Calculated properties

| crystal | symmetry | system | functional | remark | result |
|---|---|---|---|---|---|
| L12 Fe$_3$Pt | - | under 9 GPa | MEAM (force field) | without LO-TO splitting | highest Γ-point phonon frequency 255 cm-1 |
| HfZrTi2O8 | Cmm2 | -0.5% uniaxial strain along [100] | DFT (PBEsol) | - | hole effective mass (harmonic mean over directions) 2.376 m₀; E$_{strain}$ 0.364 meV/atom; uniaxial normal stress (compression negative) -1.964 GPa |